Compound	Symmetry	Method	Remark	Mixing energy relative to GaAs and AlAs in the P63mc structure [meV per atom]
Al5GaAs6	P31m	PBE+D3(BJ)	doubtful: it includes the strain energy of another functional's geometry	1.742